DFT results

r²SCAN predicts that a (1 0 1)-oriented surface of lithium thiophosphate (space group No. 121) (remark: perhaps lowered by a distortion) has a surface energy of 0.61 J/m².